Calculated properties

1. Y6CrGe2S14 (space group P1, no. 1): r2SCAN shifted to the HSE06 gap refractive index at long wavelengths 2.53, electronic permittivity 6.40, refractive index at 589 nm 2.74, birefringence at long wavelengths 0.051, birefringence at 589 nm 0.163, onset of direct absorption at 1 per μm 1.82 eV
2. Li2LaAlH8 (space group P-1): r2SCAN with spin–orbit coupling r2SCAN gap with the coupling 2.23 eV
3. Ta4FeGe (space group P4/mcc, no. 124): r2SCAN field gradient Vzz (Ta) 14.4 ×10²¹ V/m², field gradient's asymmetry (Ta) 0.59, quadrupole coupling size (Ta) 1100 MHz, highest NQR line (Ta) 227 MHz, field gradient Vzz (Fe) 3.19 ×10²¹ V/m², field gradient's asymmetry (Fe) 0.04
4. Ba6P2SBr2 (space group C2/m, no. 12): HSE06 calculated band gap 0.00 eV